Calculations on the band of the Si-O stretch of O bonded to Hf and Si (mixed with the Hf-O stretch of O bonded to Hf and Si; one mode per cell) at the reacting site before the step O-HfCl3* + H2 → O-HfHCl2* + HCl (earlier: HfCl4 binds at O-H and loses Cl as HCl) on (101)-oriented alpha-cristobalite SiO₂ with 4.9 Q3 Si-OH surface sites per nm² (supercell cross-section 1.6 nm²) with HSE06-D3(BJ) (remark: such values missed their lab check in r2SCAN+rVV10) yield a harmonic frequency of 1038 1/cm.